Computed values

DFT-HSE06 predicts that AuAg3 (P-6m2) has a computed band-gap energy of 0.00 eV.
DFT-HSE06 gives Ag2InGaBr4I4 (P1) a computed band-gap energy of 3.33 eV.